DFT results

titanium iridium silicide (TiIrSi) [Pnma] by PBEsol -> V/N 14.3 Å^3/atom
Pb₃GeSi₃C₅ [P3m1] by PBE+D3(BJ) -> calculated energy separation between the highest filled and lowest empty states 0.000 eV
YSc2InN4 [R-3m] by PET-OMat-S (machine-learned potential) -> K_0 173 GPa
ZnSnTe2 [P4/mmm] by SCAN (remark: doubtful: it includes the strain energy of another functional's geometry) -> mixing enthalpy with respect to Fm3̄m SnTe and Fm3̄m ZnTe 55.09 meV/atom
bismuth antimonide (BiSb) [Pm3̄m] by revPBE (remark: doubtful) -> N(E) within ~0.4 eV of E_F 0.619 states/eV per atom
Cd2SeS [P-4m2] by Stillinger-Weber (force field) -> highest Γ-point phonon frequency of the simulation cell 368.2 cm⁻¹, mixing enthalpy with respect to F4̄3m CdSe and F4̄3m CdS 5.056 meV/atom
(100) Ti₈CN₃ surface [Cmmm], 3.5 Å film by PBEsol -> N(E) within ~0.2 eV of E_F 1.024 states/eV per atom
MnZnSe2 [R3m], Cr substituting for Mn (site 2 of 2), 25% Cr by PBEsol+U -> total spin moment per cell 19 Bohr magnetons, maximum local spin moment 4.564 Bohr magnetons
Ga2AsSb [P3m1] by PET-OMAD-S (machine-learned potential) -> V/N 25.6 Å^3/atom
ordered TlGaSe₁.₅Te₀.₅ [P3m1], point defect Hg_Tl (next to 3 Se and 1 Tl), 1 in 8 by PBE+D3+U (remark: doubtful) -> total spin moment per cell 0.000 Bohr magnetons, maximum local spin moment 0.000 Bohr magnetons
W3Mo2Ru [Amm2] by PBEsol (remark: doubtful: the cell and its end members may not have kept one structure) -> mixing enthalpy with respect to Amm2 WMo and Amm2 WRu 92.56 meV/atom
(100) ordered Ta₀.₅Nb₀.₅N surface [Imm2], 7.4 Å film by rev-vdW-DF2 -> N(E) within ~0.2 eV of E_F 0.522 states/eV per atom
W₃Re intermetallic [R3̄m], (0001) facet, 4.5 Å film by r²SCAN (remark: doubtful: it includes the strain energy of another functional's geometry) -> surface formation energy 3.72 J m⁻²
Co₂Ni₃Cu intermetallic [Cm] by PBEsol (remark: doubtful: it includes the strain energy of another functional's geometry) -> formation energy per atom 0.06 eV per atom
Hf₃SnGe₂Si₂O₁₆ [P1] by PBEsol -> mean interatomic distance between hafnium and its 4 nearest neighbouring atoms 1.926 angstrom
scandium zinc aluminum oxide (ScZnAlO₄) [R3m] by PBE -> calculated minimum vertical band gap 2.563 eV